HSE06 run on periclase (magnesium oxide), Sc(Mg)–V(Mg), spin-1/2 center with charge 0, near-Cs symmetry (remark: HSE06, which gave the structure, may spread the hole too far) finished: total spin population on the Mg atoms = -0.02 electrons, total spin population on the O atoms = 1.02 electrons, total spin population on the Sc atoms = 0.00 electrons